Compound & Symmetry & System & Functional & Remark & Work function [eV] \\
\hline
cubic YPo(001) & Fm$\bar{3}$m & film 9.4 angstroms in thickness & DFT-HSE06 & doubtful & 2.79 \\
zirconium germanide (Zr$_{2}$Ge) & - & (100) thin film, thickness ≈ 10 Å, Hf substituted for the outermost Zr & DFT-r2SCAN & - & 3.84 \\
trigonal Au$_{5}$CuSn$_{6}$ intermetallic & P$\bar{3}$1m & (10$\bar{1}$0)-oriented surface, film 12.9 angstroms in thickness & DFT-r2SCAN & - & 4.46 \\
cubic TiTaW$_{2}$ intermetallic & F$\bar{4}$3m & (110)-oriented surface, film 11.2 angstroms in thickness & DFT-r2SCAN & - & 4.72 \\